At the DFT-r2SCAN level, N incorporated on the O sublattice complexed with a La vacancy defect (N_O–Vac_La) in rhombohedral lanthanum aluminate (charge +1, C1 symmetry, local vibrational mode: the 2nd highest of 2 found about its light atoms, an asymmetric O-N-O stretch) (remark: its lab check passed, but had no case like this) shows a harmonic vibrational wavenumber of 868 cm-1 and a harmonic wavenumber after ¹⁴N → ¹⁵N isotopic substitution at the defect N atom of 854 cm-1.
According to DFT-r2SCAN, Si incorporated on the Ga sublattice complexed with Zn incorporated on the Ga sublattice (Si_Ga–Zn_Ga) in CuAu-I ordered In0.5Ga0.5As (P-4m2, #115) (In and Ga in alternate (001) planes (the real alloy is mostly random), charge 0, Cs symmetry, local vibrational mode: the highest of 3) has a harmonic vibrational wavenumber of 366 cm-1, a vibrational wavenumber in the harmonic approximation using a cell with 64 sites and a single k point of 367 cm-1 and a wavenumber ν̃ in the harmonic approximation (Si-30 replacing Si-28 on the defect's Si site) of 356 cm-1.
At the PBEsol at r2SCAN's lattice level, Mg incorporated on the Zn sublattice complexed with Si incorporated on the Zn sublattice (Mg_Zn–Si_Zn) in B4 zinc oxide (charge +2, Cs symmetry, local vibrational mode: the 2nd highest of 9 found about its light atoms) (remark: its lab check passed, but had no case like this; further local modes may be missing) shows a harmonic vibrational wavenumber of 806 cm-1.
At the DFT-r2SCAN level, Ge incorporated on the La sublattice complexed with Si incorporated on the La sublattice (Ge_La–Si_La) in hexagonal lanthanum oxide (charge 0, C1 but nearly Cs symmetry, local vibrational mode: the 3rd highest of 4 found about its light atoms, mainly a stretch of O-Si) (remark: its lab check passed, but had no case like this) shows a harmonic vibrational wavenumber of 817 cm-1, a wavenumber ν̃ in the harmonic approximation (Si-30 replacing Si-28 on the defect's Si site) of 811 cm-1 and a harmonic LVM frequency with one ¹⁶O located 1.66 Å from the defect Si replaced by ¹⁸O of 789 cm-1.
At the rev-vdW-DF2 level, the band of the wag of NH2 bonded to Hf and Si (the 3rd highest in wavenumber of 3 such; one mode per cell) at the reacting site after the step N-H* + HfCl4 → N-HfCl3* + HCl on β-phase Si3N4 (0001) surface with areal densities of 6.0 NH2/nm² and 6.0 NH/nm² (A_cell = 1.5 nm²) (remark: such values missed their lab check in r2SCAN+rVV10; the product may have lower forms; less sure, as it couples to atoms that were held) shows an ω_harm of 723 cm-1.
According to PBEsol at r2SCAN's lattice, C incorporated on the As sublattice (C_As) in cubic aluminum arsenide (charge -1, Td symmetry, local vibrational mode: the 3rd highest of 4, mostly of atoms other than the defect's C, degenerate, in a phonon gap) (remark: its lab check passed, but had no case like this) has a vibrational wavenumber in the harmonic approximation using a cell with 64 sites and a single k point of 285 cm-1.
According to DFT-PBEsol, the band of the C-H stretch of CH2 bonded to C and two Ru (the higher in wavenumber of 2 such; 2 modes per cell) at the reacting site after the step Et* → CH2=CH2* + H* (earlier: Et is adsorbed alone) on bare Ru(0001) (1.0 nm² cell) (remark: such values missed their lab check in r2SCAN+rVV10; the product may have lower forms) has an intensity-weighted average harmonic wavenumber of 3044 cm-1.
According to DFT-PBEsol, the band of the symmetric Ru-C stretch of CH bonded to two C and Ru (one mode per cell) at the reacting site after the step RuCp2 → Ru(C5H5)* + C5H5* on Ir(111) covered by a quarter monolayer of fcc-hollow O in a (2×2) structure (A_cell = 1.0 nm²) (remark: such values missed their lab check in r2SCAN+rVV10; the product may have lower forms) has an ω_harm of 352 cm-1.
At the rev-vdW-DF2 level, the band of the O-H stretch of weakly hydrogen-bonded OH bonded to Si (one mode per cell) at the reacting site after the step O-MoCl4* + H2S → O-MoCl3(SH)* + HCl (earlier: MoCl5 binds at O-H and loses Cl as HCl) on alpha-cristobalite SiO2 (101) surface carrying 4.9 × 10¹⁴ single silanols/cm² (A_cell = 1.6 nm²) (remark: such values missed their lab check in r2SCAN+rVV10; the product may have lower forms) shows an ω_harm of 3530 cm-1.
At the r2SCAN+rVV10 level, the band of the C-C stretch of CH2 bonded to C and Ru (mixed with the C-C stretch of CH3 bonded to C; the lower in wavenumber of 2 such; one mode per cell) at the reacting site after the step Ru(dmbd)(CO)3 → Ru(dmbd)(CO)2* + CO (dmbd = 2,3-dimethylbutadiene) on OH-terminated α-Al2O3(0001) with 15.3 bridging OH nm⁻² (A_cell = 1.4 nm²) (remark: such values missed their lab check in r2SCAN+rVV10; the product may have lower forms) shows an ω_harm of 1279 cm-1.
According to r2SCAN+rVV10, the band of the O-H stretch of weakly hydrogen-bonded OH bonded to two Hf (one mode per cell) at the reacting site after the step O-H* + SiH3(NSi2H6) → O-SiH3* + disilazane on hydroxylated monoclinic HfO2(-111), with 2.3 terminal OH and 2.3 bridging OH per nm² (1.3 nm² cell) (remark: such values missed their lab check in r2SCAN+rVV10; the product may have lower forms) has an ω_harm of 3599 cm-1 and a harmonic frequency ω of the deuterated analog (D for H) of 2621 cm-1.
At the PBEsol at r2SCAN's lattice level, C incorporated on the O sublattice complexed with La incorporated on the Zr sublattice (C_O–La_Zr) in ordered Hf0.5Zr0.5O2 (Pc, #7) (polar orthorhombic phase, Hf and Zr in alternate (001) planes, charge 0, at a 3-fold site of O, C1 symmetry, local vibrational mode: the only one, mainly a stretch of O-C) (remark: its lab check passed, but had no case like this) shows a harmonic vibrational wavenumber of 957 cm-1.
According to rev-vdW-DF2, the band of the rock of CH3 bonded to Ga (the lower in wavenumber of 2 such; one mode per cell) at the reacting site after the step GaMe3 → GaMe2* + Me* on pristine Mo(110) (A_cell = 1.1 nm²) (remark: such values missed their lab check in r2SCAN+rVV10; the product may have lower forms) has an ω_harm of 674 cm-1.
At the DFT-PBEsol level, the band of the O-H stretch of hydrogen-bonded OH bonded to two Zn (the higher in wavenumber of 2 such; one mode per cell) at the reacting site after the step O-MoO2Cl* + H2O → O-MoO2(OH)* + HCl (earlier: MoO2Cl2 binds at O-H and loses Cl as HCl) on a-InGaZnO4 with 6.9 surface OH sites per nm² (A_cell = 1.2 nm²) (remark: such values missed their lab check in r2SCAN+rVV10; one small patch, and a learned potential made the glass; the product may have lower forms) shows an ω_harm of 3574 cm-1.
According to r2SCAN+rVV10, the band of the N-C stretch of CH2 bonded to C and N (mixed with the N-C stretch of CH3 bonded to N; one mode per cell) at the reacting site after the step Si-H* + Hf(NEtMe)4 → Si-NEtMe* + HfH(NEtMe)3 on Si(100)-(2×1), with one H on each dimer atom (1.2 nm² cell) (remark: the product may have lower forms) has an ω_harm of 1179 cm-1 and a harmonic frequency ω of the deuterated analog (D for H) of 1173 cm-1.
According to PBEsol at r2SCAN's lattice, Be incorporated on the Ga sublattice complexed with Fe incorporated on the Ga sublattice (Be_Ga–Fe_Ga) in beta-gallium oxide (C2/m, #12) (charge +1, at a 4-fold site of Ga and a 6-fold site of Ga, C1 symmetry, local vibrational mode: the 2nd highest of 2) (remark: its lab check passed, but had no case like this; may lie within the host's longitudinal optical band) has a harmonic vibrational wavenumber of 847 cm-1.